DFT results

formula & space group & system & theory & remark & result & measured \\
\hline
tetragonal Y4AgAl3 & No. 139 & - & PET-OMat-S (machine-learned potential) & - & frequency of the lowest Γ-point optical mode (negative values denote imaginary frequencies) 45.84 cm^-1 & - \\
Rb4NaH5 & R-3m & - & PET-MAD-S 1.6+D3(BJ) (machine-learned potential) & - & C44 14.79 GPa; Poisson's ratio (Voigt–Reuss–Hill average) 0.248; polycrystalline longitudinal elastic wave velocity vl 3.102 km/s; aggregate shear-wave velocity VS 1.795 km/s; θD from the mean sound velocity 207.8 K & - \\
trigonal Ga3AlP2Sb2 & No. 156 & in the Ga3AlAs2Sb2 lattice & rMGGAC & - & theoretical VBM–CBM gap 0.53 eV & - \\
Cd2Hg2Se2STe & Pm & - & HSE06 & - & theoretical VBM–CBM gap 0.20 eV & - \\
orthorhombic MgZn3S3Se & No. 38 & biaxially strained by -3% in the (001) plane & LDA & - & ΔE vs. the undeformed cell 10.07 meV per atom; average of the two in-plane principal stresses (tension taken as positive) -2.697 GPa & - \\
trigonal Mg2STe & No. 156 & - & HSE06 & - & theoretical min. direct gap 2.377 eV & - \\
β-Si3N4 & - & under uniaxial strain of -2.25% in the [11-20] direction & r²SCAN+D3(BJ) & - & theoretical VBM–CBM gap 4.86 eV & unstrained Si3N4 (amorphous): band gap = 5.0 eV (approximate value) \\
BiAlO3 & Cm & on the lattice of BiGaO3 & HSE06 & - & average nearest-neighbour interatomic distance 1.917 Å; Al-site bond length averaged over the 5 nearest neighbours 1.909 Å & - \\
rhombohedral LiLuTe2 & No. 166 & - & LDA & - & volume 25.8 A^3/atom & - \\
tetragonal WNiIrRh & No. 119 & - & PET-OMat-S (machine-learned potential) & without LO-TO splitting & maximum zone-center phonon frequency (no LO-TO splitting) 220 cm^-1 & - \\
monoclinic ZnCdP4 & No. 7 & - & PBEsol & - & volume 21.0 A^3/atom & - \\
trigonal Ca2YS3 & No. 164 & under uniaxial strain of -1.5% in the [0001] direction & r2SCAN & - & volume 22.1 A^3/atom & - \\
monoclinic Cs4AuAgAs2 & No. 12 & - & r2SCAN & doubtful & static dielectric constant 12.0 & - \\
monoclinic KNa2PO3S & No. 8 & - & HSE06+BSE & - & Eb^exc of the direct-exciton ground state 1.091 eV; lowest optically allowed excitonic transition energy 4.651 eV; 589 nm refractive index with excitonic contributions included 1.807 & - \\
CsAgHgSe2 & I-4m2 & - & HSE06 & - & ΔEf -0.63 eV per atom & - \\
Ti4TaCo3 & P4/mmm & +0.8% uniaxial strain along [110] & PBEsol & without LO-TO splitting & maximum zone-center phonon frequency (no LO-TO splitting) 324 cm^-1 & - \\